Formula	Symmetry	Functional	Fraction of electron scattering due to polar phonons in the pure crystal at 600 K [%]	AMSET n-type PF_best/PF_worst at 600 K and the optimal doping for the best axis	AMSET power factor at 600 K and optimal electron doping along the most favourable axis [μW/(cm K²)]	Electrical conductivity at an electron concentration of 10¹⁹ cm⁻³ and 600 K (AMSET) [S/cm]	AMSET-calculated mobility at 600 K for an electron concentration of 10¹⁹ cm⁻³ [cm²/(V s)]
ZB InP	-	AMSET without the carriers' screening of phonons (r²SCAN's bands fitted to HSE06's, with spin-orbit coupling)	95	1.0	8.3	571	356
AgTe2Y	P-421m, #113	AMSET without the carriers' screening of phonons (r²SCAN's bands fitted to HSE06's, with spin-orbit coupling)	98	2.9	30.9	25	16